First-principles data

At the DFT-r2SCAN level, CaTi2O4 (I4_122, No. 98) (remark: the magnetic order is undecided) shows a largest atomic moment of 0.59 μB and a magnetisation of 0.00 T. At the DFT-r2SCAN level, filled skutterudite BaFe4Sb12 shows a density of 7.64 g/cm³, an energy above competing phases of 49 meV/atom, a cohesive energy of 3.13 eV/atom and a states at Fermi level of 0.33 per eV per atom. At the r²SCAN+rVV10 level, BiScO2 (R-3m, No. 166) shows a density of 7.98 g/cm³, an energy above competing phases of 339 meV/atom, a cohesive energy of 5.50 eV/atom and a states at Fermi level of 0.24 per eV per atom. According to DFT-r2SCAN, Sr2NbMoO6 (P2_1/c, No. 14) has a bulk modulus of 174 GPa. At the r²SCAN+U level, the (210) facet of copper(I) ferrite (P4_12_12, No. 92) shows a surface energy of 0.89 J/m². At the r²SCAN+rVV10 level, Sb3S4 (P21/m) shows a volume of 26.0 Å³ per atom. According to DFT-r2SCAN, NaCaNb3Te3O18 (P-3m1, No. 164) has a shear modulus of 88.8 GPa and a Young's modulus of 207 GPa. According to r²SCAN+rVV10, HgReCl6 (P-31c, No. 163) has a density of 4.71 g/cm³, an energy above competing phases of 6 meV/atom and a cohesive energy of 2.96 eV/atom. At the r²SCAN+rVV10 level, Sc3InSe4 (C2/m, No. 12) (no spin) shows a density of 5.07 g/cm³, a cohesive energy of 4.98 eV/atom and a states at Fermi level of 0.342 per eV per atom. According to DFT-r2SCAN, Ti2Si5 (Cmcm) has a volume of 14.8 Å³ per atom. At the rev-vdW-DF2 level, Ge2Te3 (C2/c, No. 15) shows a density of 5.56 g/cm³ and an energy above competing phases of 95 meV/atom. At the DFT-r2SCAN level, BaSnSb2S6 (Pmn2_1, No. 31) shows a volume of 25.1 Å³ per atom. According to DFT-HSE06, VAs2O4 (P42/mbc) has a calculated band gap of 1.84 eV. According to r²SCAN+U, NiPd2O3 (C2/c, No. 15) has a density of 7.48 g/cm³ and an energy above competing phases of 139 meV/atom. According to DFT-r2SCAN, Sr3Fe2B4C4AsP (Aea2) has a density of 4.51 g/cm³, a cohesive energy of 5.58 eV/atom and a states at Fermi level of 0.047 per eV per atom. At the DFT-r2SCAN level, the (100) surface of W2MnB2 (P4/mbm) shows a surface energy of 3.27 J/m². At the r²SCAN+rVV10 level, diiron triselenide (Pmmn, No. 59) shows a net moment of 0.00 μB per atom. At the DFT-r2SCAN level, CsK3CdAsP (R3m, No. 160) shows a net moment of 0.00 μB per atom. According to r²SCAN+U, SrFeSi2O6 (I4/m) has a largest atomic moment of 3.44 μB, a magnetisation of 0.00 T and a lead of parallel spins over the best other order of -14 meV per magnetic atom. At the DFT-r2SCAN level, TbTiTaN4 (Pnma, No. 62) shows an energy of formation of -1.67 eV per atom. According to r²SCAN+U+rVV10, VSbO4Se (P2_12_12, No. 18) has a calculated band gap of 0.51 eV. At the DFT-r2SCAN level, AuGaSiF6 (P1, No. 1) shows a net moment of 0.00 μB per atom. At the DFT-r2SCAN level, Dy2PdGeO6 (P-1, No. 2) shows a density of 7.55 g/cm³ and an energy above competing phases of 52 meV/atom. At the DFT-r2SCAN level, the (101) surface of CoPd5Si2 (Pmn21) shows a surface energy of 1.49 J/m².